hexagonal cadmium sulfide, (10-10) surface plane, 14.3 Å thick film by DFT (PBE) => ionization energy 5.9 eV; vs experiment: CdS (P63mc): ionisation energy = 7.21 eV
Pd2Au3 intermetallic, (100) film, roughly 8 Å in thickness, a {211} face of the cubic parent, outermost palladium substituted with silver by DFT (PBE) => work function Φ 4.5 eV
In4As3N (space group No. 221) by DFT (PBEsol) => calculated density 7.116 g/cm3, ⟨dNN⟩ 2.731 Å, a 5.461 Å, average distance from N to its 6 nearest neighbors 2.731 Å, average distance from As to its 6 nearest neighbors 2.731 Å
cesium manganese iodide (CsMnI3) (space group No. 194), Sr incorporated on the Cs sublattice, 1 of 6 replaced by PW91 (remark: doubtful) => total spin magnetic moment of the cell 0.142 Bohr magnetons, maximum local spin moment 4.138 Bohr magnetons
NbMoS2Se2 (space group P3m1), As substituting for S (next to 3 Mo), under -0.8% of biaxial strain in the (0001) plane, 1 in 8 by PBE+D3(BJ) => substitutional energy 1.9 eV
cesium gold oxide CsAuO (space group No. 63), (100) surface plane, 5.8 Å thick film by HSE06@PBE => calculated direct band gap 2.303 eV
Sn3GeS5Se3, sheet by revPBE (remark: doubtful) => EA 5.2 eV
TiGeSi2O8 (space group No. 5) by PBEsol+U (remark: doubtful: the cell and its end members may not have kept one structure) => mixing energy relative to GeSiO4 and TiSiO4 in the C2221 structure -0.296 meV per atom